## amorphous Ga-Zn oxide (Ga:Zn = 5:1), O atom (bonded to 3 Ga; 3.30 Å from the defect) at an O vacancy holding two H (charge +2; as one H on metal and a hydroxyl; the missing O was bonded to 3 Ga; nearest metals Ga at 1.8 Å, Ga at 1.8 Å, Ga at 2.5 Å, Ga at 3.3 Å and Ga at 3.4 Å)
HSE06 on r2SCAN geometries results
remark: such values missed their lab check; a learned potential made the glass
¹⁷O quadrupole coupling constant (C_Q): 6.65 MHz

## amorphous gallium-zinc oxide (1:2 Ga:Zn), O atom (bonded to 1 Ga and 3 Zn; 3.42 Å from the defect) at an O vacancy holding one H (charge +1; as H on metal; the missing O was bonded to 1 Ga and 2 Zn; nearest metals Ga at 1.7 Å, Zn at 1.9 Å, Zn at 3.3 Å, Zn at 3.3 Å and Ga at 3.3 Å)
HSE06 on r2SCAN geometries results
remark: such values missed their lab check; a learned potential made the glass
¹⁷O quadrupole coupling constant (C_Q): 3.79 MHz

## a-In–Ga–Zn–O with cation ratio In:Ga:Zn = 1:1:2, O atom (bonded to 2 In and 1 Ga at 1.84 to 2.13 Å), no defects, quench #7
r2SCAN with semicore states results
remark: such values missed their lab check; a learned potential made the glass
¹⁷O quadrupole coupling constant (C_Q): 5.12 MHz

## amorphous indium-zinc oxide (2:1 In:Zn), O atom (bonded to 3 In and 1 Zn at 2.02 to 2.38 Å), no defects, quench #7
LAK on r2SCAN geometries results
remark: such values missed their lab check; a learned potential made the glass
¹⁷O quadrupole coupling constant (C_Q): 4.02 MHz

## amorphous In-Ga oxide (In:Ga = 1:1), O atom (bonded to 2 In and 1 Ga; 2.69 Å from the defect) at interstitial H (charge -1; as H on metal; nearest metals In at 1.8 Å, In at 2.2 Å, In at 2.5 Å, Ga at 3.0 Å and Ga at 3.2 Å)
LAK on r2SCAN geometries results
remark: such values missed their lab check; a learned potential made the glass; usually not the lowest form at this charge
¹⁷O quadrupole coupling constant (C_Q): -2.93 MHz

## a-In–Ga–Zn–O with cation ratio In:Ga:Zn = 3:2:1, O atom (bonded to 2 In and 2 Ga; 3.23 Å from the defect) at an O vacancy with one H 2.9 Å away (charge -1; as H on metal; the missing O was bonded to 1 In, 1 Ga and 2 Zn; the metals nearest to the vacant site are Ga at 1.7 Å, In at 1.9 Å, Zn at 2.2 Å, Zn at 2.3 Å and In at 3.6 Å)
LAK on r2SCAN geometries results
remark: such values missed their lab check; a learned potential made the glass; it may ionize in a larger cell; metals trap two of the electrons, and in HSE06 such forms are almost never as stable as charge +1
¹⁷O quadrupole coupling constant (C_Q): 2.70 MHz

## a-In–Ga–Zn–O with cation ratio In:Ga:Zn = 1:3:6, O atom (bonded to 1 Ga and 3 Zn; to 1 Ga and 2 Zn without the defect; 3.19 Å from the defect) at interstitial H (charge +1; as a hydroxyl; nearest metals Zn at 2.4 Å, Zn at 2.4 Å, Zn at 2.6 Å, Ga at 2.8 Å and Zn at 2.8 Å)
LAK on r2SCAN geometries results
remark: such values missed their lab check; a learned potential made the glass; includes a lasting rearrangement of the glass
¹⁷O quadrupole coupling constant (C_Q): -2.95 MHz

## amorphous indium-zinc oxide (5:1 In:Zn), O atom (bonded to 2 In and 2 Zn at 1.97 to 2.27 Å), no defects, quench #3
LAK on r2SCAN geometries results
remark: such values missed their lab check; a learned potential made the glass
¹⁷O quadrupole coupling constant (C_Q): -2.49 MHz

## a-In–Ga–Zn–O with cation ratio In:Ga:Zn = 2:1:3, O atom (bonded to 3 In and 1 Zn; 3.75 Å from the defect) at an O vacancy (charge +2; the missing O was bonded to 2 In and 2 Zn; nearest metals Zn at 2.1 Å, In at 2.3 Å, In at 2.3 Å, Zn at 2.4 Å and Zn at 3.5 Å)
HSE06 on r2SCAN geometries results
remark: such values missed their lab check; a learned potential made the glass
¹⁷O quadrupole coupling constant (C_Q): -2.58 MHz

## amorphous gallium-zinc oxide (1:5 Ga:Zn), O atom (bonded to 1 Ga and 3 Zn; to 1 Ga and 2 Zn without the defect; 3.69 Å from the defect) at an O vacancy (charge 0; the missing O was bonded to 1 Ga and 3 Zn; nearest metals Ga at 1.4 Å, Zn at 1.7 Å, Zn at 2.0 Å, Zn at 2.3 Å and Zn at 3.4 Å)
LAK on r2SCAN geometries results
remark: such values missed their lab check; a learned potential made the glass
¹⁷O quadrupole coupling constant (C_Q): -1.03 MHz

## a-In–Ga–Zn–O with cation ratio In:Ga:Zn = 1:2:1, O atom (bonded to 1 In, 1 Ga and 1 Zn at 1.80 to 2.07 Å), no defects, quench #5
LAK on r2SCAN geometries results
remark: such values missed their lab check; a learned potential made the glass
¹⁷O quadrupole coupling constant (C_Q): -4.80 MHz

## amorphous gallium-zinc oxide (2:1 Ga:Zn), O atom (bonded to 3 Ga and 1 Zn; 2.88 Å from the defect) at interstitial H (charge +1; as a hydroxyl; nearest metals Ga at 2.4 Å, Ga at 2.4 Å, Ga at 2.6 Å, Ga at 2.9 Å and Ga at 2.9 Å)
LAK on r2SCAN geometries results
remark: such values missed their lab check; a learned potential made the glass; includes a lasting rearrangement of the glass
¹⁷O quadrupole coupling constant (C_Q): -2.94 MHz